{"formula": "C2H6 adsorbed on Ge(100)-(2×1), with one Cl on each dimer atom", "case": "coverage 0.78 per nm², intact", "xc": "rev-vdW-DF2//r2SCAN+rVV10", "remark": "not checked against measurements", "adsorption energy (negative if bound) [eV]": -0.15}
{"formula": "the gas-phase dissociative electron attachment e⁻ + CBrI3 → CI3⁻ + Br", "xc": "B2GP-PLYP-D3(BJ)//ωB97X-D3(BJ)", "remark": "not checked against measurements", "thermochemical threshold energy at 0 K [eV]": -0.18}
{"formula": "heavily Al-doped Si3Ge (P-4m2) with 2.08% substitution on the Ge sublattice (2.5×10²⁰ cm⁻³)", "case": "long-range-ordered alloy, regularly spaced neutral dopants, constrained to the pristine r2SCAN cell, no SO coupling", "xc": "LAK on r2SCAN geometries", "remark": "the same calculation in HSE06 missed its lab check", "optical effective mass (undoped host with as many holes in rigid bands) [m_e]": 0.331, "unscreened plasma energy (undoped host with as many holes in rigid bands) [eV]": 1.02}
{"formula": "surface-fluorinated wurtzite ZnO(10-10), θ(F) = 11.9 nm⁻²", "case": "ligand transfer F* + BBr3 → Br* + BFBr2, which hands Br to a top Zn atom (originally bonded to 4 F and 1 O), surface area of 1.34 nm² per cell", "xc": "rev-vdW-DF2//r2SCAN+rVV10", "remark": "not checked against measurements; the surface is metastable, as it has a lower form", "adsorption energy before reaction (negative if bound) [eV]": -1.00, "reaction energy (from the separated reactants to the separated products) [eV]": -1.33, "reaction energy (from the separated reactants to the adsorbed products, before desorption) [eV]": -2.12, "desorption energy of the gaseous product [eV]": 0.79}